Simulation summary

Q: What does r²SCAN give for Dy2Pt7In16 [Cmmm]?
A: The interband ε2 (0.5 eV) is 93, the interband ε2 (0.75 eV) is 45, the interband ε2 (1 eV) is 27, the interband ε2 (1.25 eV) is 23, the interband ε2 (1.5 eV) is 21 and the interband ε2 (2 eV) is 24.

Q: What does r²SCAN give for Sc3TaNb2C6 [C2/m]?
A: The interband ε2 (0.5 eV) is 29, the interband ε2 (0.75 eV) is 34, the interband ε2 (1 eV) is 27, the interband ε2 (1.25 eV) is 22, the interband ε2 (1.5 eV) is 19 and the interband ε2 (2 eV) is 16.